{"formula": "tetragonal InTe", "sg": "I4/mcm, no. 140", "case": "+2.4% uniaxial strain along [001], other dimensions held", "xc": "SCAN", "onset of strong absorption (10 per μm) [eV]": 1.827, "reflectance at 589 nm [%]": 43.04, "refractive index at 589 nm": 4.643, "extinction coefficient at 589 nm": 0.874, "refractive index at 193 nm": 0.986, "extinction coefficient at 193 nm": 2.144}
{"formula": "Pb3CdSe4", "sg": "Amm2, no. 38", "case": "at 2 GPa", "xc": "r2SCAN+rVV10", "onset of strong absorption (10 per μm) [eV]": 1.709, "reflectance at 589 nm [%]": 48.06, "refractive index at 589 nm": 4.927, "refractive index at 193 nm": 1.078, "extinction coefficient at 193 nm": 1.901}
{"formula": "Al3BNP3", "sg": "Cm, no. 8", "case": "+1% biaxial strain in the (010) plane", "xc": "r²SCAN", "onset of strong absorption (10 per μm) [eV]": 2.788, "reflectance at 589 nm [%]": 27.96, "refractive index at 589 nm": 3.238, "extinction coefficient at 589 nm": 0.138, "refractive index at 193 nm": 2.165, "extinction coefficient at 193 nm": 2.673}
{"formula": "InB2NAsP", "sg": "Pm", "xc": "HSE", "onset of strong absorption (10 per μm) [eV]": 3.055, "reflectance at 589 nm [%]": 26.39, "refractive index at 589 nm": 3.111, "extinction coefficient at 589 nm": 0.059, "refractive index at 193 nm": 2.903, "extinction coefficient at 193 nm": 2.478}
{"formula": "Zr2N2Te", "sg": "Immm", "case": "+1% biaxial strain in the (001) plane", "xc": "r2SCANh", "onset of strong absorption (10 per μm) [eV]": 3.012, "reflectance at 589 nm [%]": 27.37, "refractive index at 589 nm": 3.193, "extinction coefficient at 589 nm": 0.048, "refractive index at 193 nm": 2.032, "extinction coefficient at 193 nm": 1.532}
{"formula": "K3Cd2F7", "sg": "I4/mmm", "case": "on the lattice of K3Zn2F7", "xc": "GW (G₀W₀@HSE06)", "onset of strong absorption (10 per μm) [eV]": 10.01, "reflectance at 589 nm [%]": 2.858, "refractive index at 589 nm": 1.407, "extinction coefficient at 589 nm": 0.000, "refractive index at 193 nm": 1.459, "extinction coefficient at 193 nm": 0.000}
{"formula": "CsRbK2Cl4", "sg": "P2/m, no. 10", "xc": "SCAN+rVV10", "onset of strong absorption (10 per μm) [eV]": 6.389, "reflectance at 589 nm [%]": 5.482, "refractive index at 589 nm": 1.611, "extinction coefficient at 589 nm": 0.000, "refractive index at 193 nm": 2.012, "extinction coefficient at 193 nm": 0.163}
{"formula": "BaPbCu2Se2F2", "sg": "P4mm, no. 99", "xc": "r²SCAN", "onset of strong absorption (10 per μm) [eV]": 1.931, "reflectance at 589 nm [%]": 30.00, "refractive index at 589 nm": 3.145, "extinction coefficient at 589 nm": 0.890, "refractive index at 193 nm": 2.148, "extinction coefficient at 193 nm": 1.600}
{"formula": "palmierite-type Ba3V2O8", "case": "-0.5% uniaxial strain along [1-100]", "xc": "GGA-PBEsol", "onset of strong absorption (10 per μm) [eV]": 3.954, "reflectance at 589 nm [%]": 15.10, "refractive index at 589 nm": 2.271, "extinction coefficient at 589 nm": 0.000, "refractive index at 193 nm": 2.485, "extinction coefficient at 193 nm": 1.100}
{"formula": "octahydridosilsesquioxane (Si2O3H2)", "sg": "R-3, no. 148", "xc": "r2SCAN+D3(BJ)", "onset of strong absorption (10 per μm) [eV]": 7.812, "reflectance at 589 nm [%]": 5.049, "refractive index at 589 nm": 1.580, "extinction coefficient at 589 nm": 0.000, "refractive index at 193 nm": 1.790, "extinction coefficient at 193 nm": 0.000}
{"formula": "MgGeP2", "sg": "I-42d", "xc": "r²SCAN", "onset of strong absorption (10 per μm) [eV]": 2.531, "reflectance at 589 nm [%]": 30.82, "refractive index at 589 nm": 3.496, "extinction coefficient at 589 nm": 0.002, "refractive index at 193 nm": 1.765, "extinction coefficient at 193 nm": 2.414}
{"formula": "MgMoN2", "sg": "P63mc, no. 186", "xc": "r²SCAN", "onset of strong absorption (10 per μm) [eV]": 1.751, "reflectance at 589 nm [%]": 38.78, "refractive index at 589 nm": 4.120, "extinction coefficient at 589 nm": 0.839, "refractive index at 193 nm": 2.190, "extinction coefficient at 193 nm": 2.424}
{"formula": "Cu2CdSiTe4", "sg": "Fmm2, no. 42", "xc": "GGA-PBEsol", "onset of strong absorption (10 per μm) [eV]": 1.372, "reflectance at 589 nm [%]": 35.18, "refractive index at 589 nm": 3.594, "extinction coefficient at 589 nm": 1.036, "refractive index at 193 nm": 1.444, "extinction coefficient at 193 nm": 2.231}
{"formula": "BeZn2Te3", "sg": "Cmc21, no. 36", "xc": "HSE", "onset of strong absorption (10 per μm) [eV]": 3.650, "reflectance at 589 nm [%]": 23.10, "refractive index at 589 nm": 2.851, "extinction coefficient at 589 nm": 0.000, "refractive index at 193 nm": 2.169, "extinction coefficient at 193 nm": 2.886}
{"formula": "Sc2VAsO8", "sg": "Amm2, no. 38", "xc": "r²SCAN", "onset of strong absorption (10 per μm) [eV]": 4.083, "reflectance at 589 nm [%]": 12.61, "refractive index at 589 nm": 2.101, "extinction coefficient at 589 nm": 0.000, "refractive index at 193 nm": 2.181, "extinction coefficient at 193 nm": 1.038}
{"formula": "LiAgCrO4", "sg": "I-4, no. 82", "case": "+1.2% uniaxial strain along [001]", "xc": "evGW@r2SCAN", "onset of strong absorption (10 per μm) [eV]": 5.657, "reflectance at 589 nm [%]": 9.553, "refractive index at 589 nm": 1.895, "extinction coefficient at 589 nm": 0.000, "refractive index at 193 nm": 1.838, "extinction coefficient at 193 nm": 1.404}
{"formula": "RhBiSe", "sg": "P213, no. 198", "case": "at 6 GPa", "xc": "r²SCAN", "onset of strong absorption (10 per μm) [eV]": 1.117, "reflectance at 589 nm [%]": 53.83, "refractive index at 589 nm": 4.233, "extinction coefficient at 589 nm": 3.048, "refractive index at 193 nm": 1.258, "extinction coefficient at 193 nm": 1.784}
{"formula": "Ba3Mg2Cu2As4", "sg": "P-3m1, no. 164", "xc": "GGA-PBEsol", "onset of strong absorption (10 per μm) [eV]": 1.463, "reflectance at 589 nm [%]": 42.39, "refractive index at 589 nm": 3.579, "extinction coefficient at 589 nm": 1.970, "refractive index at 193 nm": 1.179, "extinction coefficient at 193 nm": 1.968}
{"formula": "wurtzite-stannite Cu2CdSiSe4", "xc": "HSE", "onset of strong absorption (10 per μm) [eV]": 3.046, "reflectance at 589 nm [%]": 24.95, "refractive index at 589 nm": 2.985, "extinction coefficient at 589 nm": 0.170, "refractive index at 193 nm": 2.370, "extinction coefficient at 193 nm": 1.702}
{"formula": "Sc6TeO12", "sg": "R-3, no. 148", "case": "at 12 GPa", "xc": "GW (G₀W₀@PBE)", "onset of strong absorption (10 per μm) [eV]": 6.884, "reflectance at 589 nm [%]": 10.87, "refractive index at 589 nm": 1.984, "extinction coefficient at 589 nm": 0.000, "refractive index at 193 nm": 2.472, "extinction coefficient at 193 nm": 0.097}
{"formula": "wurtzite-derived Mg2PN3", "case": "+1.5% uniaxial strain along [001], other dimensions held", "xc": "RS-DDH", "onset of strong absorption (10 per μm) [eV]": 6.952, "reflectance at 589 nm [%]": 9.914, "refractive index at 589 nm": 1.919, "extinction coefficient at 589 nm": 0.000, "refractive index at 193 nm": 2.354, "extinction coefficient at 193 nm": 0.003}
{"formula": "Al2SeSCl2", "sg": "Pm", "case": "-1.2% uniaxial strain along [010]", "xc": "HSE06+D3", "onset of strong absorption (10 per μm) [eV]": 5.421, "reflectance at 589 nm [%]": 10.68, "refractive index at 589 nm": 1.971, "extinction coefficient at 589 nm": 0.000, "refractive index at 193 nm": 2.873, "extinction coefficient at 193 nm": 0.644}
{"formula": "Cs2AgRhF6", "sg": "Fm-3m", "xc": "DD-r2SCANH", "onset of strong absorption (10 per μm) [eV]": 6.733, "reflectance at 589 nm [%]": 5.576, "refractive index at 589 nm": 1.618, "extinction coefficient at 589 nm": 0.000, "refractive index at 193 nm": 2.042, "extinction coefficient at 193 nm": 0.004}
{"formula": "RbLiGeF6", "sg": "P312, no. 149", "case": "+3% biaxial strain in the (11-20) plane, other dimensions held", "xc": "HSE", "onset of strong absorption (10 per μm) [eV]": 9.374, "reflectance at 589 nm [%]": 1.930, "refractive index at 589 nm": 1.323, "extinction coefficient at 589 nm": 0.000, "refractive index at 193 nm": 1.375, "extinction coefficient at 193 nm": 0.000}
{"formula": "wolframite InTaO4", "sg": "P2/c, no. 13", "case": "+2% biaxial strain in the (010) plane, other dimensions held", "xc": "r²SCAN", "onset of strong absorption (10 per μm) [eV]": 4.438, "reflectance at 589 nm [%]": 14.22, "refractive index at 589 nm": 2.211, "extinction coefficient at 589 nm": 0.000, "refractive index at 193 nm": 2.073, "extinction coefficient at 193 nm": 1.470}
{"formula": "TaVP2O10", "sg": "P4mm, no. 99", "case": "at 6 GPa", "xc": "HSE", "onset of strong absorption (10 per μm) [eV]": 3.694, "reflectance at 589 nm [%]": 11.14, "refractive index at 589 nm": 2.002, "extinction coefficient at 589 nm": 0.000, "refractive index at 193 nm": 2.033, "extinction coefficient at 193 nm": 0.343}
{"formula": "Cd2Pb2Se3Te", "sg": "P3m1", "xc": "GGA-PBEsol", "onset of strong absorption (10 per μm) [eV]": 1.650, "reflectance at 589 nm [%]": 31.80, "refractive index at 589 nm": 3.223, "extinction coefficient at 589 nm": 1.033, "refractive index at 193 nm": 1.288, "extinction coefficient at 193 nm": 1.886}
{"formula": "Ta2O5", "sg": "C2/m", "xc": "HSE", "onset of strong absorption (10 per μm) [eV]": 5.222, "reflectance at 589 nm [%]": 8.607, "refractive index at 589 nm": 1.830, "extinction coefficient at 589 nm": 0.000, "refractive index at 193 nm": 2.079, "extinction coefficient at 193 nm": 0.580, "experiment": "Ta2O5 (phase not stated): refractive index = 2.24 (single crystal, at 514.5 nm)"}
{"formula": "La2PbI2", "sg": "R-3m", "case": "+0.5% biaxial strain in the (001) plane", "xc": "HSE06+D3", "onset of strong absorption (10 per μm) [eV]": 1.109, "reflectance at 589 nm [%]": 24.16, "refractive index at 589 nm": 2.416, "extinction coefficient at 589 nm": 1.036, "refractive index at 193 nm": 1.700, "extinction coefficient at 193 nm": 1.901}
{"formula": "IrSnTe", "sg": "P21/c, no. 14", "xc": "r²SCAN", "onset of strong absorption (10 per μm) [eV]": 1.313, "reflectance at 589 nm [%]": 45.74, "refractive index at 589 nm": 4.644, "extinction coefficient at 589 nm": 1.543, "refractive index at 193 nm": 1.425, "extinction coefficient at 193 nm": 2.482}
{"formula": "HfSi3C4", "sg": "P-43m, no. 215", "case": "Imm2 order with 50% unlike pairs", "xc": "r²SCAN", "onset of strong absorption (10 per μm) [eV]": 3.060, "reflectance at 589 nm [%]": 28.60, "refractive index at 589 nm": 3.299, "extinction coefficient at 589 nm": 0.000, "refractive index at 193 nm": 2.748, "extinction coefficient at 193 nm": 2.323}
{"formula": "AuS2Cl", "sg": "C2221", "case": "-1% uniaxial strain along [100]", "xc": "DD-r2SCANH", "onset of strong absorption (10 per μm) [eV]": 2.261, "reflectance at 589 nm [%]": 32.87, "refractive index at 589 nm": 3.681, "extinction coefficient at 589 nm": 0.143, "refractive index at 193 nm": 2.174, "extinction coefficient at 193 nm": 1.000}